Formula	Symmetry	System	Theory	Remark	WF [eV]
orthorhombic TiV3	Cmcm	(001) surface, 8.4-Å-thick slab	MVS	-	4.7
monoclinic HfMoSn2Se8	C2/m	two-dimensional crystal, 2 ML	HSE12s	not the ground state; doubtful: this k-mesh is coarse for a metal	6.2
tetragonal TiCuSb	I4/mmm	(001) surface, 13.4-Å-thick slab	hybrid DFT (HSE06)	-	3.7
tetragonal Nb2Rh	I4/mcm	(100) surface, 12.4-Å-thick slab	SCAN+rVV10	-	4.0
HfRhSi	-	(100) film, about 13 Å thick, with Nb for the outermost Hf	HISS	doubtful	3.7
TaNiP	Pnma	(010) surface, 5.3 Å film	HISS+SOC	-	4.6
monoclinic Pb4SnSSe4	C2/m	(010) surface, 6.4-Å-thick slab	DFT (r2SCAN)	-	3.9
ordered Ta2Ge0.5Si0.5	-	(101)-cut slab, ~8 Å thick, outermost Ge replaced by Pd	hybrid DFT (HSE06)	-	4.3
tetragonal Sc5PtAu4	P4/mmm	(101) surface, 9.9-Å-thick slab	DFT-PBEsol	-	3.7
Pd6InBi2	-	(10-10)-cut slab, ≈13-Å-thick layer with the outermost Pd substituted by Zn, indices in the ordered crystal's lattice basis	DFT (r2SCAN)	-	4.1
orthorhombic ZrPtGa2	Pnma	(001) surface, 9.8-Å-thick slab	hybrid DFT (HSE06)	-	4.0
monoclinic In5S7	C2/m	(110) surface, 3.6-Å-thick slab	DFT-PBEsol	-	5.0